DFT results

crystal; symmetry; theory; result
Mg2Ir3P; R-3m; r2SCAN; "minimum iridium–phosphorus bond distance d_min 2.39 angstrom; smallest magnesium–magnesium separation d_min 2.73 angstrom"
YHf2P3; P-3m1; r2SCAN; "minimum hafnium–phosphorus bond distance d_min 2.62 angstrom; minimum yttrium–phosphorus bond distance d_min 2.78 angstrom"
MnCuAu4; C2/m; r2SCAN; "minimum copper–gold bond distance d_min 2.70 angstrom; minimum manganese–gold bond distance d_min 2.75 angstrom"
Mg₂Co₃Ge; #194; r2SCAN; "smallest cobalt–cobalt separation d_min 2.36 angstrom; minimum cobalt–germanium bond distance d_min 2.47 angstrom; minimum magnesium–cobalt bond distance d_min 2.85 angstrom"